| Crystal | Functional | Remark | Valence offset (film less substrate) [eV] | Conduction offset (film less substrate) [eV] | experiment |
|---|---|---|---|---|---|
| cubic TbN(100)/orthorhombic Rb₂PtS₂(001) stack | r2SCAN+rVV10 with HSE06 band edges | 4f levels left out | 0.179 | -1.50 | - |
| orthorhombic ZnSiN₂(100)/hexagonal AgAlO₂(112̄0) stack, coincidence cell 2 | r2SCAN+rVV10 with HSE06 band edges | - | -0.323 | 1.68 | - |
| cubic BaSnO₃(100)/cubic CsPbBr₃(100) stack | r2SCAN+rVV10 with HSE06 band edges | - | -2.96 | -1.40 | - |
| cubic LiF(100)/orthorhombic Bi₂GeO₅(110) stack | r2SCAN+rVV10 with HSE06 band edges | - | -2.58 | 5.74 | - |
| trigonal MgO₂H₂(0001)/monoclinic MnPS₃(001) stack | r2SCAN+rVV10 with HSE06 band edges | - | 1.20 | 4.75 | - |
| orthorhombic ScAlN₂(010) [wurtzite (10-10)]/tetragonal CuInSe₂(110) stack, coincidence cell 2 | r2SCAN+rVV10 with HSE06 band edges | - | -0.969 | 2.50 | - |
| I-42m Ag2ZnSnS4(001) on I41/amd TiO2(112) | r2SCAN+rVV10 with HSE06 band edges | - | 2.87 | 0.599 | - |
| cubic InAs(110)/hexagonal SrAs(101̄0) stack | r2SCAN+rVV10 with HSE06 band edges | - | 0.0772 | -0.203 | - |
| tetragonal HfSiO₄(100)/trigonal Pd₃P₂S₈(0001) stack | r2SCAN+rVV10 with HSE06 band edges | - | -1.05 | 3.71 | - |
| cubic SrTiO₃(110)/cubic GaN(110) stack | r2SCAN+rVV10 with HSE06 band edges | - | -1.36 | -1.03 | the interface of GaN with SrTiO3: valence band offset = 0.1 eV (GaN's edge is the higher, MBE film, XPS), conduction band offset = 0.2 eV (GaN's edge is the higher, MBE film, XPS) |
| cubic PbF₂(111)/trigonal HfS₂(0001) stack | r2SCAN+rVV10 with HSE06 band edges | - | -0.446 | 3.14 | - |
| rhombohedral CuGaO₂(011̄2)/trigonal TiS₂(0001) stack | r2SCAN+rVV10 with HSE06 band edges | - | -0.598 | 1.23 | - |